First-principles data

BaCaO12Sr2Ti2Zr2 in R3m by SevenNet-l3i5 (machine-learned potential) (remark: doubtful: the cell and its end members may not have kept one structure) → energy of mixing from BaSr3Zr2Ti2O12 and BaCa3Zr2Ti2O12 in the R3m structure -1.113 meV/atom
BaCa2O12SrTi2Zr2 in R3m by SevenNet-l3i5 (machine-learned potential) (remark: doubtful: the cell and its end members may not have kept one structure) → energy of mixing from BaSr3Zr2Ti2O12 and BaCa3Zr2Ti2O12 in the R3m structure 1.655 meV/atom